DFT results

a rearranged form of amorphous Al2O3 with OH, after replacing 0.9 OH per nm² by Br, 1.11 nm² cell
functional: r2SCAN+rVV10
remark: a rebuilt layer, which a real surface needn't reach; one patch of a glass that a learned potential made
broken back-bond count per simulation cell: 1

F/Ru(10-10) with 17.4 F atoms nm⁻² adsorbed on the originally clean surface, cell area 0.92 nm²
functional: r2SCAN+rVV10
remark: a rebuilt layer, which a real surface needn't reach; its electronic state is in doubt; r2SCAN+rVV10's magnetism here may be an artefact
broken back-bond count per simulation cell: 8

H/Mo(100) with 15.2 H atoms nm⁻² adsorbed on the originally clean surface, cell area 0.79 nm²
functional: r2SCAN+rVV10
remark: r2SCAN+rVV10's magnetism here may be an artefact
broken back-bond count per simulation cell: 0

initially bare tetragonal SrTiO3(001), SrO-ended, after replacing 2.5 O per nm² by 2 Br each, 1.21 nm² cell
functional: r2SCAN+rVV10
remark: a rebuilt layer, which a real surface needn't reach
broken back-bond count per simulation cell: 8

Si(111):F (one F atop each top-layer Si atom) at an added F coverage of 10.4 per nm², cell area 1.15 nm²
functional: r2SCAN+rVV10
remark: a rebuilt layer, which a real surface needn't reach
broken back-bond count per simulation cell: 14

H/Nb(110) with 6.5 H atoms nm⁻² adsorbed on the originally clean surface, cell area 0.92 nm²
functional: r2SCAN+rVV10
broken back-bond count per simulation cell: 0

initially clean monoclinic WO3(001) with 1.8 × 10¹⁴ O atoms per cm² replaced, each by 2 F atoms, cell area 1.08 nm²
functional: r2SCAN+rVV10
broken back-bond count per simulation cell: 0

H-terminated 4H-SiC(000-1) (one H per top C atom) after adsorption of 4.1 H per nm², cell area 0.98 nm²
functional: r2SCAN+rVV10
remark: a rebuilt layer, which a real surface needn't reach; on the hexagonally stacked one of this polytype's two terraces
broken back-bond count per simulation cell: 2

H-saturated Ge(111) (one H bonded to each top Ge atom) after 0.8 HF per nm² have been adsorbed, cell area 1.25 nm²
functional: r2SCAN+rVV10
remark: a rebuilt layer, which a real surface needn't reach
broken back-bond count per simulation cell: 1

O/CoSi2(111) (Si-Co-Si trilayer termination) at 16.4 O nm⁻², from the clean surface, cell area 1.10 nm²
functional: r2SCAN+rVV10
remark: a rebuilt layer, which a real surface needn't reach; the slab may be too thin
broken back-bond count per simulation cell: 34

GaN(0001) at θ(F) = 0.75 ML with respect to top-layer Ga, with 3.8 × 10¹⁴ HF cm⁻² adsorbed, cell area 1.05 nm²
functional: r2SCAN+rVV10
remark: a rebuilt layer, which a real surface needn't reach; the polar slab has an unscreened field
broken back-bond count per simulation cell: 6

Cl/Au(111) with 3.4 Cl atoms nm⁻² adsorbed on the originally clean surface, cell area 0.87 nm²
functional: r2SCAN+rVV10
broken back-bond count per simulation cell: 0